With r2SCAN-D4//ωB97X-D3(BJ), we obtain for the entrance-channel complex of the gas-phase Pt(CH3)2 + HI → PtH(CH3)2I oxidative addition (2S+1 = 1) (remark: not checked against measurements) a ΔH_298 with respect to the isolated reactants of -50.7 kJ/mol.